## Sr3Nb4O12 (space group Im-3)
r2SCAN+SOC results
density of states N(E) averaged over approximately E_F ± 0.4 eV: 0.176 states/eV per atom

## delafossite CoPtO2, Mn_Co center, 1 of 7 replaced
DFT-r2SCAN results
remark: doubtful: differences from other cells or methods may come from unequal k-meshes, smearings or other settings
highest spin magnetic moment among all atomic sites: 3.308 Bohr magnetons